UHfSe<sub>4</sub> (C2/m); r2SCAN+rVV10; mean atoms-in-molecules (AIM) charge on U 1.94 e; mean atoms-in-molecules (AIM) charge on Hf 2.08 e; mean atoms-in-molecules (AIM) charge on Se -1.00 e
Sc<sub>7</sub>Pt<sub>2</sub>Te<sub>2</sub> (Imm2); DFT (r2SCAN); mean atoms-in-molecules (AIM) charge on Sc 1.40 e; mean atoms-in-molecules (AIM) charge on Pt -3.20 e; mean atoms-in-molecules (AIM) charge on Te -1.69 e
Ra<sub>2</sub>CaC<sub>6</sub>O<sub>6</sub>N<sub>6</sub> (R-3); DFT (r2SCAN); mean atoms-in-molecules (AIM) charge on Ra 1.71 e; mean atoms-in-molecules (AIM) charge on Ca 1.66 e; mean atoms-in-molecules (AIM) charge on C 1.83 e; mean atoms-in-molecules (AIM) charge on O -1.34 e; mean atoms-in-molecules (AIM) charge on N -1.34 e
C<sub>7</sub>H<sub>6</sub>ClFN<sub>2</sub>S (P-1); r2SCAN+rVV10; mean atoms-in-molecules (AIM) charge on C 0.28 e; mean atoms-in-molecules (AIM) charge on H 0.28 e; mean atoms-in-molecules (AIM) charge on N -1.32 e; mean atoms-in-molecules (AIM) charge on S -0.14 e; mean atoms-in-molecules (AIM) charge on Cl -0.22 e; mean atoms-in-molecules (AIM) charge on F -0.69 e